Simulation summary

## diamond cubic Si (Fd-3m), interstitial Ta
DD-RSH-CAM results
remark: a lower state may be missing; a charge may not be stable; this method missed its lab check on levels
photoluminescence linewidth at 300 K for recombination of a conduction-band electron with the defect in charge state +1: 0.20 eV

## Si(110) slab with the remaining surface sites capped by H atoms, reaction F* + H* → HF(g) (recombinative desorption) at two bonded surface atoms (Si-F and Ge-H), periodic cell with a 1.25 nm² cross section
r2SCAN+rVV10 results
remark: not checked against measurements
E(separated products) − E(initial state): 2.89 eV
reaction energy (to the adsorbed products, before desorption): 2.63 eV
gaseous product desorption energy: 0.26 eV

## LaCoAl4 (Pmma, orthorhombic), structure optimized with r2SCAN, axes chosen so that a > c > b
LAK results
areal ballistic conductance for transport normal to the (111) plane: 0.100 ×10¹⁵ S/m²

## gas-phase dissociative ionization e⁻ + Al(iPr)3 → Al(iPr)2⁺ + iPr + 2 e⁻
PBE0-D3(BJ)//ωB97X-D3(BJ) results
remark: not checked against measurements
thermodynamic threshold energy at 0 K: 8.79 eV

## gaseous SbCl4⁻, singlet, anion of: antimony tetrachloride
ωB97X-D3(BJ) results
zero point energy (ZPE): 0.111 eV
ω_min (harmonic): 76 cm^-1
highest harmonic frequency: 368 cm^-1

## amorphous In-Zn oxide (In:Zn = 1:5), O atom (bonded to 1 In and 2 Zn at 1.88 to 2.09 Å), defect-free, quenched sample 1
r2SCAN results
remark: such values missed their lab check; a learned potential made the glass
¹⁷O quadrupolar coupling constant C_Q: 3.78 MHz
electric field gradient asymmetry parameter: 0.45

## Ru(N2) + CO dissociation channel of the isolated Ru(CO)(N2) molecule
ωB97M-V//ωB97X-D3(BJ) results
remark: not checked against measurements
BDE(0 K): 2.09 eV

## previously adsorbate-free (110) face of rutile-structure SnO2 in which 2 chlorine atoms take the place of each of 0.8 oxygen atoms per nm², lateral cell area of 1.29 nm²
r2SCAN+rVV10 results
remark: sensitive to the slab's thickness
⟨q_Bader⟩ before modification, surface Sn sites taking up 1 added Cl: 2.55 e
post-modification mean Bader charge of surface Sn bound to 1 added Cl: 2.52 e
initial mean bond distance to back-bonded O neighbours, intact bonds, for surface Sn that takes up 1 added Cl: 2.081 Å
average backbond length to O after the modification for surface Sn bound to 1 of the added Cl (intact backbonds only): 2.070 Å

## dication [Fe(C2H3N3)(OH)(H2O)4]²⁺ in water, octahedral, sextet, ligand bound by 1 ring N, protonated at ring N; ligand, in any protonation state: 1,2,4-triazole
B3LYP-D4/C-PCM with no outer waters results
bond distance between the iron centre and the N donor in the ligand ring: 2.098 Å
bond length R(Fe–OH): 1.832 Å
min. Fe–water bond length: 2.089 Å
longest Fe–OH2 bond length: 2.169 Å

## amorphous 4:2:3 indium-gallium-zinc oxide, In atom (bonded to 5 O; to 6 O without the defect; 2.51 Å from the defect) at an O vacancy holding one H (charge +1; as H on metal; the missing O was bonded to 3 In; nearest metals In at 2.0 Å, In at 2.5 Å, Zn at 2.8 Å, In at 2.9 Å and In at 3.3 Å)
LAK on r2SCAN geometries results
remark: such values missed their lab check, which had only other elements; a learned potential made the glass
¹¹⁵In quadrupolar coupling constant C_Q: 283 MHz

## gas-phase dissociation ZrCl(NMe2)⁺ → ZrCl⁺ + NMe2
ωB97M-V//ωB97X-D3(BJ) results
remark: not checked against measurements
0 K dissociation energy: 4.36 eV

## SiOCH, modeled as methylated amorphous SiO2 with 2.8 Si-CH3 and 1.4 OH per nm², reaction O-H* + RuCpEt(CO)2 → O-RuEt(CO)2* + CpH (RuCpEt(CO)2 = dicarbonyl(cyclopentadienyl)(ethyl)ruthenium) at a full inhibitor layer of bis(dimethylamino)dimethylsilane (bound by SiMe2(NMe2)2 + H* → SiC4H12N* + C2H7N; 0.7 per nm²), 1.45 nm² periodic slab, gas held at 10 Pa
transition-state theory on r2SCAN+rVV10 results
remark: not checked against measurements; one patch of a glass that a learned potential made; the slab may have a lower form; with estimated vibrations
log10[k_des(product) (s⁻¹)] at 250 °C: 9.6
decadic logarithm of the reaction probability per incident molecule at 250 °C: -17.8

## magnesium-doped Hf0.5Zr0.5O2 in the polar Pca2_1 phase, Mg on 3.12% of cation sites with compensating V_O on 1.56% of O sites, coherently strained (001) film, -1% biaxial, disorder represented by one Zr16Hf15MgO63 quasirandom cell, single ferroelectric domain, 1-axis long, 3-axis parallel to the fluorite-referenced polarization
PBEsol results
remark: not checked against measurements
C44: 82 GPa
C55: 85 GPa
C66: 124 GPa

## reaction Ru(C2H5)Cp(CO)2* + O* → Ru(C2H5)Cp(CO)* + CO2* on Ru(0001) precovered with 5.0 O per nm², simulation cell of 1.59 nm² in the surface plane
harmonic transition-state theory on rev-vdW-DF2 results
remark: this method missed its lab check on clean surfaces' barriers; the barrier may be too low, as DFT didn't follow the whole path; DFT didn't follow the whole path; may be too fast, as any rise to the separated fragments isn't counted
log10 of the forward rate coefficient in s⁻¹ per surface site at 200 °C, for unit coverages of the reactants: -2.8
log10 of the forward rate coefficient in s⁻¹ per surface site at 300 °C, for unit coverages of the reactants: -0.2
log10 of the forward rate coefficient in s⁻¹ per surface site at 400 °C, for unit coverages of the reactants: 1.7

## hydroxylated m-HfO2(-111) slab with 2.3 singly coordinated and 2.3 bridge-bonded OH groups per nm² of surface, O atom (in C9H17HfN2O3; bonded to 2 O) of the adsorbed product of the step O-Hf(C5H5)(NMe2)2* + O3 → O-Hf(C5H5)(NMe2)(NMeCH2-OOOH)* (earlier: HfCp(NMe2)3 binds at O-H and loses NMe2 as HNMe2), adsorbate coverage of 0.76 per nm²
HSE06 ΔSCF on r2SCAN+rVV10 geometries results
remark: its lab check passed, but had no case like this; the product may have lower forms; less sure, as electrons probably drifted into a level that the hole pulls down
O 1s core-electron binding energy (CEBE) from the adsorbate-free substrate's vacuum level on a scale anchored to one measured line: 540.19 eV
ΔEB(O 1s) relative to the substrate line: 5.00 eV

## amorphous In-Ga-O with In:Ga = 3:1, O atom (neighbours In at 2.15 Å (which has 5 O), In at 2.16 Å (5 O), In at 2.30 Å (6 O), In at 2.33 Å (6 O); 1.95 Å from the defect) at an O vacancy (charge +2; the missing O was bonded to 4 In; nearest metals In at 2.0 Å, In at 2.2 Å, In at 2.3 Å, In at 3.0 Å and Ga at 3.2 Å), broadening = 1 eV, energy calibrated to expt. ZnO peak
LAK with a full core hole on r2SCAN geometries results
remark: such values missed their lab check; a learned potential made the glass
onset energy of the oxygen K-edge NEXAFS spectrum at the 0.25 Mb level: 530.98 eV
absorption-weighted mean photon energy ⟨E⟩ at the O K edge from 528 to 548 eV: 538.27 eV
energy of the 1st of 3 peaks in the oxygen K-edge X-ray absorption spectrum: 532.5 eV
O K-edge XAS peak position (peak 2 of 3): 539.6 eV
oxygen K-edge NEXAFS peak position (3rd peak out of 3): 546.7 eV

## Mo(110) (clean surface), C atom (bonded to H and 2 C, and to 3 Mo of the surface) of intact adsorbed Pt(MeCp)Me3, adsorbate coverage of 0.89 per nm²
PBEsol ΔSCF on r2SCAN+rVV10 geometries results
remark: its lab check passed, but had no case like this; partly dissociated, with a bond stretched by over 18%
Fermi-referenced C 1s XPS binding energy calibrated to a single measured peak: 284.52 eV

## h-boron nitride, ruthenium in an interstitial position
DD-RSH-CAM results
remark: a lower state may be missing; this method missed its lab check on levels
zero-phonon line for hole capture in charge state 0: 3.44 eV
relaxation energy for hole capture in charge state 0: 0.81 eV
⟨ħω⟩ (h⁺ capture, initial q = 0): 95 meV
Huang–Rhys factor (lower bound) for hole capture in the 0 charge state: 8.6
classical barrier ΔEb for non-radiative hole capture in the 0 charge state: 2.12 eV
Eem (radiative h⁺ capture, initial charge 0): 2.62 eV

## amorphous 1:3:2 indium-gallium-zinc oxide, In atom (neighbours O at 2.12, 2.12, 2.15, 2.18 and 2.20 Å; nearest metal Ga at 2.97 Å; 3.4 Å from the defect) at an O vacancy holding two H (charge +1; as two H on metals; the missing O was bonded to 1 In, 1 Ga and 2 Zn; nearest metals Ga at 1.7 Å, Zn at 1.9 Å, Zn at 2.3 Å, In at 2.8 Å and Zn at 3.5 Å)
HSE06 on r2SCAN geometries results
remark: a learned potential made the glass; this form is never the stable one in HSE06
l = 0 component of the spin population in the atom's PAW augmentation sphere: 0.000 electrons
p component of the local spin magnetization in the PAW sphere: 0.001 electrons
d-orbital spin population in the atom's PAW sphere: 0.001 electrons

## the gas-phase dissociative electron attachment e⁻ + LaFCl2 → LaFCl⁻ + Cl
PBE0-D3(BJ)//ωB97X-D3(BJ) results
remark: not checked against measurements
thermodynamic threshold energy at 0 K: 4.25 eV

## β-Si3N4(0001) surface with OH and NH densities of 6.0 and 6.0 nm⁻², respectively, dicarbonyl(methylcyclopentadienyl)(nitrosyl)molybdenum adsorbed, 1.50 nm² periodic slab, gas held at 10 Pa
transition-state theory on ωB97M-V//r2SCAN+rVV10 results
remark: not checked against measurements; the slab has a lower form
log10(equilibrium coverage) of the molecularly adsorbed species at 250 °C, as a fraction of sites and with reactions neglected: -6.2

## InGaZnO4 in the amorphous phase, O atom (neighbours Ga at 1.93 Å (which has 4 O), In at 2.16 Å (5 O), In at 2.17 Å (6 O), In at 2.34 Å (6 O); 2.5 Å from the defect) at an O vacancy (charge 0; the missing O was bonded to 3 In and 1 Ga; nearest metals In at 1.8 Å, In at 2.0 Å, In at 2.2 Å, Ga at 2.4 Å and Ga at 3.3 Å)
HSE06 on r2SCAN geometries results
remark: such values missed their lab check; a learned potential made the glass; the sign means little, as η is near 1
¹⁷O quadrupolar coupling constant C_Q: 3.19 MHz
electric field gradient asymmetry parameter: 1

## the reaction cyclo[CH(SiH2)CHCHCHCH]* → (Cp)* + SiH2* on Si-terminated MnP-type RhSi(011) (axes b < a < c)
rev-vdW-DF2 results
remark: not checked against measurements
reaction energy for separately adsorbed reactants and products: 0.61 eV

## V_O in a-Ga-Zn-O (Ga:Zn = 1:2), model 3 (156 atoms/cell)
HSE06 results
remark: a learned potential made the glass; not checked against measurements; the RPA puts such levels lower in energy
+2/0 transition level depth below the conduction band edge, from the global-minimum site of each charge state: 0.30 eV